Calculated properties

formula, symmetry, case, theory, volume [Å³/atom]
SiSSe, C2/m, at 4 GPa, rVV10, 22.5